{"formula": "first-order saddle point on the gas-phase protolysis pathway from Ta(NH₂)₃Cl₂ + NH₃ to Ta(NH₂)₄Cl + HCl", "case": "on the singlet surface", "xc": "ωB97X-D3(BJ)", "breaking Ta–Cl bond length [Å]": 3.63, "Mayer bond order for the Ta-Cl bond being cleaved": 0.13, "breaking H–N bond length [Å]": 1.54, "Mayer bond order for the H-N bond being cleaved": 0.23, "incipient Ta–N bond distance [Å]": 2.08, "Ta–N Mayer bond order (forming bond)": 0.90}